Formula & Symmetry & Case & Theory & Average volume per atom [Å3/atom] \\
\hline
FeCoAl$_{2}$ & P4/mmm & P4/mmm order with 33% unlike pairs & DFT (PBEsol) & 11.4 \\